Computed values

PET-OMat-S (machine-learned potential) gives orthorhombic Ti3PdPt2Ge2Si (Amm2) a bulk modulus of 164 GPa.

HSE12s predicts that trigonal Na6OTe2 (P-3m1) has a calculated Eg^dir of 2.459 eV.

HISS gives a Bi-on-Al substitution in A15 Mo3Al (site fraction 1/8) a density of states within about 0.4 eV of the Fermi energy of 0.380 states/eV per atom.

r2SCAN predicts that the (100) surface of HfTi2C (Cmmm) (9.2 Å film) has a nearest-neighbor distance averaged over all atoms of 2.123 Å, a distance between the top and bottom atomic planes of the slab of 7.183 Å and a shortest nearest-neighbor distance of 2.076 Å.

r²SCAN+rVV10 predicts that CrV2MoO6 (R3) (remark: not the ground state; doubtful) has a highest spin moment of any atom of 2.440 μB.

vdW-DF3-opt1 predicts that the (100) surface of tetragonal CaPdGa2Ge (I4mm) (film thickness 4.1 Å) (remark: doubtful) has a density of states within about 0.2 eV of the Fermi energy of 0.520 states/eV per atom.

r²SCAN+SOC gives the (100) surface of orthorhombic CaMgPd (Pnma) (film thickness 14.5 Å) a density of states within about 0.2 eV of the Fermi energy of 0.392 states/eV per atom.

PBEsol gives the (010) surface of monoclinic Ta2Mo2C3 (C2/m) (film thickness 6.2 Å) a WF of 4.00 eV.

r²SCAN+SOC predicts that an As-on-Si substitution (site 1 of 2) in monoclinic Mo4Co4GeSi3 (C2) (site fraction 1/9) has a density of states within about 0.4 eV of the Fermi energy of 0.647 states/eV per atom.

HSE06 gives the (110) surface of KVCl6 (F-43m) (10.2 Å film) a surface energy γ of 0.02 J/m2.

r²SCAN+rVV10 gives Sb substituting for Te (site 6 of 7) in Nb2W2SeTe7 (P3m1) (1 in 21) a density of states within about 0.4 eV of the Fermi energy of 0.509 states/eV per atom.

OFR2 predicts that ZrNb5Au2 (P-4m2) has a mean atomic volume of 17.9 Å³ per atom.